DFT results

PBEsol+D3 predicts that Mg4BC (P3m1) has a density of states within about 0.4 eV of the Fermi level of 0.287 states/eV per atom.
SCAN predicts that PtAlIn (P4/nmm, tetragonal) has a calculated band gap of 0.00 eV.
r2SCAN predicts that Zn2Si2PSb2As (C2) (+4.5% biaxial strain in the (001) plane) has an energy relative to the unstrained cell of 36.18 meV/atom and a mean in-plane stress, positive in tension of 5.183 GPa.
PBEsol gives Ba2IrAu (R3m, rhombohedral) (+1.2% (0001) biaxial strain) a volume of 37.8 Å³/atom.
r2SCAN predicts that Ba2HfSe4 (I4/mmm, tetragonal) has an energy of formation of -2.04 eV/atom.
rev-vdW-DF2 predicts that GaAlNBi (Pmn2_1, orthorhombic) has a volume of 19.9 Å³/atom.
r2SCAN gives Pb4SnSe2Te3 (Imm2) (remark: doubtful) a hole mass (harmonic mean over directions) of 0.110 m_e.
HSE06+D3 gives ZnBi2S4 (P-3m1) a volume of 26.6 Å³/atom.
HSE06 predicts that Ir3Fe (P6_3/mmc, hexagonal) (remark: not the ground state; doubtful) has a volume of 13.8 Å³/atom.
r2SCAN predicts that Cu2Ga2SeTe3 (Cm, monoclinic) has a density of 5.812 g/cm³, a mean distance to the nearest neighbour of 2.494 Å, a lattice constant a of 11.80 Å, a lattice constant b of 8.417 Å, a lattice constant c of 8.380 Å and a β of the conventional cell of 90.27 °.
PBEsol predicts that Cs2MoBr5I (I4mm, tetragonal) has a net moment of 0.22 μB/atom.
PBEsol gives LaCoSn6 (P4/mmm, tetragonal) (at a pressure of 0.5 GPa) a volume of 25.4 Å³/atom.
HSE03 predicts that MoReS2Te2 (Cm, monoclinic) (+1.2% shear, axes [001] and [010]) has a density of states within about 0.4 eV of the Fermi level of 0.180 states/eV per atom.
PBEsol predicts that BeZn6Te7 (R3) has an elastic Debye temperature of 237.5 K.
MS2 predicts that LiNbFeSn (F-43m, cubic) (+0.5% (001) biaxial strain) has a calculated band gap of 0.75 eV.
r2SCAN+D3(BJ) predicts that Cd5ZnS3Se3 (P3m1, trigonal) has a hole mass (harmonic mean over directions) of 0.334 m_e.